First-principles data

| Formula | Symmetry | Case | measured | Functional | Remark | Result |
|---|---|---|---|---|---|---|
| B2 TiRu | Pm-3m | - | - | r2SCAN | - | density of states N(E) averaged over approximately E$_F$ ± 0.2 eV 0.238 states/eV per atom; ⟨v$_F$⟩ 6.667 10⁵ m/s; Drude plasma energy ħω_p averaged over directions 4.671 eV; ρ × λ (directional average) 16.79 10⁻¹⁶ Ω m² |
| VReSe$_2$S$_2$ | - | 2D form, in-plane uniaxial ε = +1%, ⊥ shortest lattice translation | - | PBE | - | a 3.192 Å; unit cell dimension b 5.605 Å; mean NN distance 2.404 Å; thickness between the outermost atoms 3.366 Å; minimum first-shell distance around S 2.350 Å; largest S–ligand distance in the first coordination shell 2.382 Å |
| Ta$_5$As$_6$ | P6$_3$/mcm | - | - | SevenNet-0 (machine-learned potential) | without LO-TO splitting | highest-frequency Γ mode without LO–TO splitting 219 cm⁻¹ |
| EuPdPtAs$_2$ | P4/nmm | under biaxial strain of -1.5% in the (001) plane | - | PBE | - | maximum site-projected spin moment 6.495 μB; total energy per atom referenced to zero strain 2.649 meV per atom; average in-plane stress (tensile positive) -1.237 GPa |
| TiTaCoAl | Pmmm | - | - | PBE | - | a 3.598 Å; unit cell dimension b 3.997 Å; lattice parameter c 4.136 Å; crystal density 8.787 g/cm3; mean NN distance 2.689 Å; minimum first-shell distance around Ti 2.689 Å |
| Na3LiBr4 | P-43m | - | - | PBEsol | - | electron effective mass m* 0.41 m_e |
| CuAu-ordered In$_{0.5}$Ga$_{0.5}$P | P-4m2 | - | In0.5Ga0.5P (alloy, F-43m): band gap = 1.9 eV (298 K, direct, disordered, lattice-matched to GaAs, spectroscopic ellipsometry) | TASK | - | computed E$_g$ (direct) 2.135 eV |
| MnCl2 | C2/m | -2% biaxial strain in the (001) plane | - | LDA | - | maximum site-projected spin moment 4.672 μB; total energy per atom referenced to zero strain 4.446 meV per atom; average in-plane stress (tensile positive) -1.775 GPa |
| ZnSnPbBr$_6$ | P312 | at a pressure of 8 GPa | - | PBEsol | - | mean atomic volume 26 Å^3/atom |
| HfZr3CN3 | P3m1 | - | - | SCAN | - | density of states N(E) averaged over approximately E$_F$ ± 0.2 eV 0.254 states/eV per atom |
| Ag$_5$FBr$_4$ | I4/mmm | - | - | GFN1-xTB (tight binding) | - | electron effective mass m* 0.87 m_e |
| HTaO$_3$ | R-3c | at a pressure of 4 GPa | HTaO3 (phase not stated): optical gap = 4.7 eV (powder, described as N-doped, UV-vis diffuse reflectance) | PBE | - | computed electronic band gap 2.4 eV |
| CdSnGe$_2$O$_7$ | C2 | [100] axis strained uniaxially by -1% | - | r2SCAN | - | mean atomic volume 13 Å^3/atom |
| Ga$_3$Al$_2$PAs$_4$ | R3m | [0001] axis strained uniaxially by -2% | - | TPSS | - | computed E$_g$ (direct) 0.971 eV |
| LiBeAs | P4/nmm | +2.25% biaxial strain in (110), no Poisson relaxation | - | r2SCAN+D3(BJ) | - | total energy per atom referenced to zero strain 5.397 meV per atom; average in-plane stress (tensile positive) 2.697 GPa |
| La$_2$NiO$_4$ | Fmmm | under +1.5% shear between [110] and [001] | - | PET-OMat-S (machine-learned potential) | - | total energy per atom referenced to zero strain 0.618 meV per atom; shear component of the stress tensor 0.975 GPa |